First-principles data

GeSi in P3m1, ε_[0001] = -2%, uniaxial / DFT-PBE / total energy per atom referenced to zero strain 4.422 meV/atom / uniaxial stress (+ tensile, − compressive) -3.164 GPa